Simulation summary

ilmenite sodium bismuthate(V) in R-3, #148, geometry: r2SCAN by PBE0 => calculated E_g (direct) 3.44 eV
beryllium aluminium silicate in P6/mcc, #192 by PBE0 => lattice constant a 9.213 Å, unit-cell edge length c 9.200 Å [lab value: a = 9.21, c = 9.17 Å (beryl, alkali-free natural beryl)]
B2 RhHo by BLYP (remark: 4f moments left out) => net magnetic moment μ 0.00 Bohr magnetons per atom
szomolnokite (FeSO4·H2O) in C2/c by r2SCANh => calculated band gap 3.11 eV